| Formula | System | Method | Remark | Bader partial charge on the reacting Hf atom in the transition-state structure [e] | Bader partial charge on the reacting N atom in the transition-state structure [e] | Bader partial charge on the reacting Mo atom in the transition-state structure [e] | Bader partial charge on the reacting Cl atom in the transition-state structure [e] |
|---|---|---|---|---|---|---|---|
| amorphous HfO2 with 6.7 F per nm² | reaction [C2H6N]* + MoO2Cl2 → Cl* + [C2H6N]MoO2Cl at a full inhibitor layer of (dimethylamino)trimethylsilane (bound by SiMe3(NMe2) + F* → C2H6N* + SiC3H9F; 2.5 per nm²), less one molecule per cell,, 1.19 nm² cell | r2SCAN+rVV10 | one patch of a glass that a learned potential made; the slab has a lower form | 2.74 | -1.21 | 2.48 | -0.56 |